Computed values

| Formula | Space group | Theory | Remark | Result |
|---|---|---|---|---|
| O7Ta2W | P-1, no. 2 | r2SCAN+rVV10 | - | E_form -2.8 eV per atom |
| IrTa | Pmma, no. 51 | r2SCAN+rVV10 | - | density 19.60 g cm⁻³; E_coh 8.58 eV per atom; density of states at the Fermi level 0.805 per eV per atom |
| CdCr2Te4 | Fd-3m, no. 227 | r2SCAN+rVV10 | - | bulk modulus B 57 GPa |
| CaNiSc2 | P4/nmm, no. 129 | DFT-r2SCAN | the magnetic order is undecided | maximum magnetic moment on an individual atom 0.06 Bohr magnetons; saturation magnetisation μ_0M_s 0.01 T; magnitude of the spin polarization at the Fermi level 2 % |